DFT results

MACE-MPA-0+D3(BJ) (machine-learned potential) run on ordered Mo₀.₇₅W₀.₂₅SeS (space group Cm, monoclinic) finished: E_form = -0.82 eV/atom